- Ca2SbBr in R-3m: hybrid DFT (HSE06) theoretical direct gap E_g^dir 1.54 eV
- Ca2PI in R-3m: hybrid DFT (HSE06) theoretical direct gap E_g^dir 2.68 eV
- Sr2BiI in R-3m: hybrid DFT (HSE06) theoretical direct gap E_g^dir 1.58 eV
- CuIn2Te3I in Cm: hybrid DFT (HSE06) theoretical direct gap E_g^dir 1.33 eV